Simulation summary

LiNbIrAl (110) surface (space group F-43m), slab thickness = 6.5 Å by HSE06 → calculated band gap 0.0 eV